DFT results

Compound, Space group, System, Method, Result
Ag5Mg3F12, P-62m, -, r2SCAN, rms displacement along one axis at 298 K (Ag) 0.149 Å; rms displacement along one axis at 298 K (Mg) 0.102 Å; rms displacement along one axis at 298 K (F) 0.123 Å
Bi2OF4, C2/c, CB electrons, r2SCAN+SOC, Seebeck coefficient at 900 K (doping 1e+18 per cm³) -746 μV/K; Seebeck coefficient at 900 K (doping 1e+19 per cm³) -547 μV/K; Seebeck coefficient at 900 K (doping 1e+20 per cm³) -350 μV/K; Seebeck coefficient at 900 K (doping 1e+21 per cm³) -156 μV/K